Computed values

Task: estimate the RPBE ΔSCF on r2SCAN+rVV10 geometries result for a Br atom (bonded to 3 Cu of the surface; one of 2 alike) of reacted GaBr3 (split into BrGa (on Cu) and 2 × Br (on Cu)) on Cu(111) (clean surface) (coverage 1.14 × 10¹⁴ cm⁻²) (remark: its lab check passed, but had no case like this; other products may be lower).
Answer: core-level Br 3d5/2 binding energy (from the Fermi level, calibrated to one measured line) 68.79 eV

Task: estimate the r2SCAN on r2SCAN+rVV10 geometries result for the reaction Si-C + HCl → Si-Cl + H-C of one molecule with one Si-C bond in hydrogenated a-SiC containing 42 atom % H (Si₄₀C₄₄H₆₀ supercell) (for the bond that gave the lowest TS in the search) (remark: barely checked against measurements; the glass is a bond-switching model; probably about 0.2 eV too low, to judge by coupled cluster on molecules; the molecule may have easier ways to react).
Answer: activation barrier (from the molecule's lowest state beside the bond) 0.64 eV

Q: What does B3LYP-D4/C-PCM give for the second transition state in the aqueous oxidation of the Si-Si bond of SiF3-SiH2CH3 (a cluster model of carbon-doped silicon) by HO2⁻ (3 further explicit waters, etchant at 1 mol/L, multistep oxidation; at this point: Si-O forms, Si-Si breaks and O-O breaks)?
A: The Si-Si distance (bond to the leaving group) is 2.439 Å and the magnitude of the imaginary frequency is 405 cm-1.

Q: What does DFT (r2SCAN) give for a Cd-for-Ge substitution in rutile germanium oxide in P4₂/mnm, No. 136 (spin state with total moment 1 μB for defect charge -1 and 0 μB for defect charge -2) (remark: such values missed their lab check)?
A: The relaxation energy (charge -1, from the geometry of charge -2) is 0.64 eV, the Huang Rhys factor (charge -1, from the geometry of charge -2) is 8.9, the effective phonon energy (charge -1, along the -1/-2 configuration coordinate) is 59 meV, the relaxation energy (charge -2, from the geometry of charge -1) is 0.69 eV, the Huang Rhys factor (charge -2, from the geometry of charge -1) is 9.5 and the effective phonon energy (charge -2, along the -1/-2 configuration coordinate) is 63 meV.

Task: estimate the HISS result for a vacancy of Ge next to interstitial Li in diamond-cubic Ge in Fd-3m (net spin 2 μB at charge -1 and 1 μB at charge -2) (remark: the spin is unsure; from an extrapolated curve; such values missed their lab check).
Answer: relaxation energy (charge -1, from the geometry of charge -2) 0.21 eV and Huang Rhys factor (charge -1, from the geometry of charge -2) 17

Task: estimate the r2SCAN+rVV10 result for one Xe atom in amorphous GeS2 (at one cell's lowest site, centred 3.71 Å from the nearest atom of the undisturbed glass, closest contact Xe to S 3.74 Å) (remark: not checked against measurements; a learned potential made the glass).
Answer: solution energy (from the free gas, negative if bound) -0.43 eV and zero-point correction to the solution energy 0.01 eV

Task: estimate the RPBE on r2SCAN geometries result for vacancy-mediated migration of Os in RuAl (ruthenium monoaluminide) in Pm3̄m, No. 221 (at an Al lattice site with a paired Al vacancy, rich limits bounded by the pure elements or by spontaneously forming vacancies, no competing compounds included) (remark: the same calculation in r2SCAN missed its lab check; an upper bound; a lower path may be missing; the vacancy wasn't relaxed in its final electronic state; diffusion in real samples may be far faster).
Answer: activation energy of diffusion with equilibrium vacancies (Ru-rich) 5.68 eV and activation energy of diffusion with equilibrium vacancies (Al-rich) 6.95 eV

Q: What does ωB97M-V//ωB97X-D3(BJ) give for the product complex of the gas-phase ligand exchange MoH3Cl2 + AlH3 → MoH4Cl + AlH2Cl (doublet) (remark: not checked against measurements)?
A: The enthalpy at 298 K relative to the separated reactants is -187.4 kJ/mol.

Q: What does RPBE//r2SCAN+rVV10 give for ZrN (100) surface, bare before adsorption, with 9.5 × 10¹⁴ Cl atoms/cm² adsorbed (0.84 nm^2 surface supercell)?
A: The work function is 5.75 eV and the change in work function from the unmodified surface is 3.62 eV.

Task: estimate the HSE06 on r2SCAN geometries result for an O atom (bonded to 3 Ga; 2.65 Å from the defect) at interstitial H (charge -1; as H on metal; nearest metals Ga at 1.6 Å, Ga at 2.5 Å, Ga at 3.0 Å, Ga at 3.2 Å and Ga at 3.3 Å) in amorphous Ga2O3 (remark: such values missed their lab check; a learned potential made the glass; usually not the lowest form at this charge; includes a lasting rearrangement of the glass).
Answer: quadrupole coupling C_Q of ¹⁷O 5.08 MHz

Q: What does hybrid DFT (HSE06) give for a Pd-for-Ta substitution in LiNbO3-type lithium metatantalate (each chemical potential set to the energy per atom of the pure element) (remark: a hybrid suits this metal reservoir poorly; not checked against measurements)?
A: The formation energy with Fermi level at valence band top (charge -2) is 16.04 eV, the formation energy with Fermi level at valence band top (charge -3) is 19.34 eV and the formation energy with Fermi level at valence band top (charge -4) is 24.16 eV.

Q: What does rev-vdW-DF2 give for HCOO(ad) on a Rh(111) slab preloaded with 1.9 acac ligands per nm² (1.57 nm² cell, acac: acetylacetonate) (remark: this method missed its lab check on clean surfaces)?
A: The formation energy (against H2O(g), CH4(g) and H2(g)) is 1.03 eV.

Task: estimate the rev-vdW-DF2 result for CH₃ on ethylbenzene-modified Ru(101̄5) (1.8 ethylbenzene molecules nm⁻²) (1.69 nm² cell, PhEt: ethylbenzene).
Answer: net Bader charge on the adsorbate -0.35 e, work function change on adsorption -0.09 eV and highest harmonic wavenumber of the adsorbate 2811 cm-1

Task: estimate the r2SCAN+rVV10 result for the reaction Al-O-H* + TiCl4 → Al-O-TiCl3* + HCl (next cycle's ligand exchange; following O-H* + AlMe3 → O-AlMe2* + CH4 and then O-AlMe2* + H2O → O-AlMe(OH)* + CH4 and then O-AlMe(OH)* + H2O → O-Al(OH)2* + CH4; the grafted Al is bonded to one O and one OH of the surface) on (101)-oriented alpha-cristobalite SiO₂ with a silanol number of 4.9 OH/nm2 (all single silanols) (slab area 1.63 nm² per cell) (remark: the starting surface has a lower form).
Answer: zero-point correction to the activation barrier (from the adsorbed state) -0.15 eV, zero-point correction to the transition-state energy (relative to the separated reactants) -0.10 eV, zero-point correction to the adsorption energy before reaction 0.05 eV and zero-point correction to the reaction energy (from the separated reactants to the separated products) -0.10 eV

Task: estimate the r2SCAN-D4//ωB97X-D3(BJ) result for the gas-phase reaction In(CH₃)₃ + CH₃SH → In(CH₃S)(CH₃)₂ + CH₄ (remark: the same calculation in ωB97M-V missed its lab check on activation energies).
Answer: activation enthalpy at 298 K (from separated reactants, singlet path) 14.0 kJ/mol

Q: What does DFT (r2SCAN) give for ZrSi₂ (zirconium disilicide) in Cmcm, No. 63 (C49-type, c < a < b, shear on the (010) plane in the [100] direction, all other stresses relaxed) (remark: this method missed its lab check)?
A: The ideal shear strength (first peak of the true stress) is 15.5 GPa and the ratio of the ideal strength to the shear modulus is 0.133.

Q: What does harmonic transition-state theory on rev-vdW-DF2 give for the reaction of adsorbed CH₃OH with adsorbed F to give adsorbed CH₃O and adsorbed HF on Mo(321) pre-covered with 10.8 F atoms per nm² (cell cross-section 1.11 nm^2) (remark: this method missed its lab check on clean surfaces' barriers)?
A: The log10 of the forward rate constant in s⁻¹ (200 °C, per site at unit coverages) is 10.8, the log10 of the forward rate constant in s⁻¹ (300 °C, per site at unit coverages) is 11.2, the log10 of the forward rate constant in s⁻¹ (400 °C, per site at unit coverages) is 11.5 and the log10 of the backward rate constant in s⁻¹ (300 °C, per site at unit coverages) is 8.5.

Task: estimate the LAK on r2SCAN geometries result for an O atom (bonded to 2 In and 1 Zn; to 3 In and 1 Zn without the defect; 1.68 Å from the defect) at interstitial H (charge -1; as a hydroxyl; nearest metals In at 2.4 Å, In at 2.7 Å, In at 2.7 Å, In at 2.8 Å and Zn at 2.8 Å) in amorphous In-Zn mixed oxide with a molar In-to-Zn ratio of 2:1 (remark: such values missed their lab check; a learned potential made the glass; the structure isn't a minimum in HSE06; it may ionize in a larger cell; metals trap two of the electrons, and in HSE06 such forms are almost never as stable as charge +1).
Answer: quadrupole coupling C_Q of ¹⁷O -2.45 MHz

Q: What does r2SCAN molecular dynamics give for one impact of a neutral 25 eV Ar atom on fluorinated monoclinic HfO₂(1̄11) at a coverage of 18.3 F nm⁻² (55° off-normal incidence, trajectory 1.85 Å from F sitting 1.2 Å above the top and 0.91 Å from F sitting 0.9 Å above the top, 0 K substrate, depths referenced to the uppermost host atom, positive downward, negative above it) (remark: the total energy wasn't well conserved; one trajectory, not a mean)?
A: The gain in potential energy (at 165.5 fs) is 10.15 eV, the gain in potential energy (at 207.5 fs) is 8.17 eV and the gain in potential energy (at 249.5 fs) is 10.49 eV.

Task: estimate the r2SCAN on HSE06 geometries result for a Ta-for-Zr substitution neighboring an O-site vacancy in monoclinic zirconium oxide in P2₁/c, No. 14 (charge 0, spin 1/2, on the O site with 4 Zr at a mean 2.21 Å, about C1 symmetry, nucleus: O with 1 Ta at 2.04 Å and 2 Zr at 2.07 to 2.15 Å, 2.04 Å from the atom with the most spin).
Answer: quadrupole coupling eQVzz/h of ¹⁷O -1.51 MHz and net spin on the atom (in its Voronoi cell) 0.051 electrons

Q: What does harmonic transition-state theory on r2SCAN+rVV10//rev-vdW-DF2 give for the reaction Ti(N(CH3)2)3(Cp)* → Ti(cyclo[CCHCHCHCH])(N(CH3)2)3* + H* on Si/Ti-terminated C54-TiSi2(131) (axes a < b < c) (remark: the same calculation in rev-vdW-DF2 missed its lab check on barriers; an adsorbate's ring lies on the surface, and has nearly left its metal; the barrier may be too low, as DFT didn't follow the whole path)?
A: The log10 of the forward rate constant in s⁻¹ (200 °C) is 12.4, the log10 of the forward rate constant in s⁻¹ (300 °C) is 12.4, the log10 of the forward rate constant in s⁻¹ (400 °C) is 12.4 and the log10 of the backward rate constant in s⁻¹ (300 °C, per site at unit coverages) is 6.9.

Q: What does r2SCAN+rVV10 give for the etch step (*NH)(*O)SiF2 + HF(g) → (*NH)SiF3 + *OH (HF breaking the Si-O back bond, with a neighbouring group of the surface as the proton's relay; once the site has reacted with 1 HF) on non-crystalline Si₂N₂O with functional groups at areal densities of 1.7 nm⁻² (NH₂), 3.4 nm⁻² (OH) and 3.4 nm⁻² (NH) (the Si whose 1.62 Å bond is severed, initially bonded to F (1.58, 1.60 Å), O (1.62 Å) and N (1.68 Å), simulation cell of 1.18 nm²) (remark: its edge-sharing tetrahedra may be unusually reactive; one patch of a glass that a learned potential made; one site of one small amorphous model; the surface is metastable, as it has a lower form)?
A: The change in the cell's outward dipole (with the products adsorbed, from the surface before the step) is 0.05 e Å.

Q: What does DD-PBE0 on HSE06 geometries give for a Ta-for-Hf substitution neighboring H in an interstitial position in ordered Hf₀.₅Zr₀.₅O₂ in Pc, No. 7 (polar orthorhombic phase, Hf and Zr in alternate (001) planes, charge +1, spin 1/2, about C1 symmetry, nucleus: O with 1 Ta at 2.05 Å, 1 Zr at 2.15 Å, 1 Hf at 2.17 Å and 1 H at 2.18 Å, 2.05 Å from the atom with the most spin) (remark: this charge is never the stable one)?
A: The isotropic ¹⁷O hyperfine coupling a is 3.85 MHz, the axial ¹⁷O hyperfine coupling b (A∥ = a + 2b) is -3.92 MHz, the quadrupole coupling eQVzz/h of ¹⁷O is 2.52 MHz and the net spin on the atom (in its Voronoi cell) is 0.038 electrons.

Q: What does PBEsol (partly with r2SCAN force constants) + T-matrix and Boltzmann transport give for a Na-for-Ga substitution in ZnInGaO₄ (IGZO) in R3m, No. 160 (ordered model, q = -2, n_def = 1×10²⁰ cm⁻³, without phonon-carrier scattering) (remark: the same calculation in r2SCAN missed its lab check on dopants that give free carriers; the defect's scattering is probably a little low; the real, disordered material conducts heat much less well)?
A: The mean phonon-defect scattering rate (1.5 THz) is 2.7 ns⁻¹.

Task: estimate the HISS + one-dimensional multiphonon theory with HSE06 coupling result for a P-for-Se substitution in zinc-blende ZnSe in F4̄3m, No. 216 (spin state with total moment 0 μB for defect charge +1 and 1 μB for defect charge 0) (remark: one vibration describes it poorly; other routes probably dominate; such values missed their lab check badly, and real capture can be far faster).
Answer: direct multiphonon capture cross-section at 300 K (electron capture at charge +1) 6.1e-18 cm²

Q: What does DFT-PBEsol give for Co in an interstitial position in c-boron monophosphide (+1 charge state with 2 unpaired e⁻) (remark: from a small supercell, whose images affect the defect strongly)?
A: The distance from Co to B (the 4 nearest B) is 2.04 Å, the stretching force constant between Co and B (the 4 nearest B) is 5.9 eV/Å², the distance from Co to P (the 6 nearest P) is 2.33 Å and the stretching force constant between Co and P (the 6 nearest P) is 4.2 eV/Å².

Task: estimate the r2SCAN+rVV10 result for a ferroelectric Pca2_1 HfO₂(001) film sandwiched between W(110) electrodes under short-circuit conditions (8 cation planes thick, bcc W strained to fit the film, abrupt single-domain model, polarization counted from cubic fluorite, with 1/2 O added for each outermost cation at its top interface, polarized toward the top interface, at the interface that the polarization points away from) (remark: not checked against measurements).
Answer: areal density of contacts from the film's O to the electrode's W 19.1 per nm², shortest length of contacts from the film's O to the electrode's W 2.06 Å, mean length of contacts from the film's O to the electrode's W 2.18 Å, areal density of contacts from the film's Hf to the electrode's W 29.3 per nm², shortest length of contacts from the film's Hf to the electrode's W 2.93 Å and mean length of contacts from the film's Hf to the electrode's W 3.46 Å

Task: estimate the r2SCAN+rVV10 result for AlN with 6.25% cation-site Hf doping compensated by 2.08% cation-site vacancies in the layered-hexagonal (h-BN-type) phase, layers held planar (on a wurtzite-phase (0001) template at -1% epitaxial strain, single quasirandom Al₄₄Hf₃N₄₈ supercell).
Answer: volume per cation site 19.02 Å³, c/a ratio 1.465 and mean in-plane stress (positive if tensile) -35.6 GPa

Q: What does DFT (r2SCAN) give for the 12 O atoms (those within 4 Å of the defect) at an O vacancy (charge 0; the missing O was bonded to 2 Ga and 1 Zn; nearest metals Ga at 1.6 Å, Zn at 1.7 Å, Ga at 2.8 Å, Zn at 3.0 Å and Ga at 3.2 Å) in amorphous Ga-Zn mixed oxide with a molar Ga-to-Zn ratio of 1:1 (remark: not checked against measurements; a learned potential made the glass)?
A: The mean initial-state O 1s binding-energy shift (relative to the same atoms without the defect) is -0.13 eV.

Task: estimate the DFT (r2SCAN) result for an Al-for-In substitution in bixbyite indium sesquioxide in Ia3̄, No. 206 (charge 0, S6 symmetry, local vibrational mode: the only one, in a phonon gap).
Answer: share of the mode's kinetic energy (on an O 1.98 Å from the defect's Al, the 6th highest in share of 6 such) 0.02 and angle of the motion from a ⟨111⟩ direction (for the defect's Al) 1 degrees

Task: estimate the r2SCAN (VASP) result for substitutional Te on the Si site at the (5,3) triple Shockley stacking fault on the (0001) plane in SiC (carborundum) in P6₃mc, No. 186 (4H, Zhdanov sequence towards the Si face, q = 0).
Answer: relaxation volume (far from the fault) 11.0 Å³

Task: estimate the r2SCAN+rVV10//rev-vdW-DF2 result for the Al(C₂H₅)₃* → Al(C₂H₅)₂* + C₂H₅* step on an Al-terminated θ-CuAl₂(001) slab carrying 2.2 co-adsorbed hfac per nm² (1.83 nm² cell, hfac: hexafluoroacetylacetonate) (remark: the same calculation in rev-vdW-DF2 missed its lab check on clean surfaces' barriers; the barrier may be too high, as the path starts above the reactants' lowest state; the surface itself rearranges; counts from the reactant's rearranged layer; the top may be too high, as its layer is in a higher form than the reactant's; the search may have missed a lower arrangement of the layer; only an estimate, as no saddle converged; it binds differently on the clean surface; the clean surface's cell may differ in width).
Answer: energy of the transition state less that on the clean surface, both relative to the gas 0.89 eV